First-principles data

Q: What does MS2 give for monoclinic ordered In0.25Al0.5Ga0.25P0.25As0.75 in Pm, No. 6 (+1.5% biaxial strain in the (001) plane, other dimensions held) (remark: doubtful)?
A: The me* is 0.11 m0.

Task: estimate the PBEsol result for trigonal Al2GaB3N6 in P3m1, No. 156 (+4.5% shear strain between [11-20] and [1-100]).
Answer: me* 0.59 m0

Task: estimate the PBE result for rhombohedral Al2LuLaO6 in R32, No. 155 (+3% biaxial strain in the (0001) plane) (remark: doubtful).
Answer: me* 0.50 m0

Task: estimate the PBEsol+D3(BJ) result for Mg3Zn3STe5 in P3m1.
Answer: me* 0.14 m0

Task: estimate the PBE result for monoclinic InSc5N6 in C2/m, No. 12.
Answer: me* 0.42 m0

Task: estimate the PBE result for tetragonal ZnLiPO4 in I-4, No. 82 (-1% uniaxial strain along [001]).
Answer: me* 0.54 m0

Task: estimate the PBE result for monoclinic Ti2HfPb3O9 in Cm, No. 8.
Answer: me* 0.88 m0

Q: What does PBE give for monoclinic ordered Zr0.5Ti0.5O2 in Pc, No. 7 (on the lattice of HfZrO4) (remark: doubtful)?
A: The me* is 1.82 m0.

Task: estimate the PBEsol result for trigonal TiSiC2 in P3m1, No. 156 (remark: doubtful).
Answer: me* 0.77 m0

Q: What does PBEsol give for novgorodovaite (CaCH2O3Cl) (+2% biaxial strain in the (001) plane) (remark: doubtful)?
A: The me* is 2.75 m0.

Task: estimate the PBE result for HfSO5 in Pnma.
Answer: me* 0.95 m0

Task: estimate the revPBE result for monoclinic ordered In0.5GaAl0.5O3 in Cm, No. 8.
Answer: me* 0.26 m0